We ran r2SCAN meta-GGA on Hf4Zr3C7 (Cm, No. 8) and found that its unit cell dimension a is 5.722 Å, its lattice constant b is 3.303 Å and its c-axis length is 18.97 Å.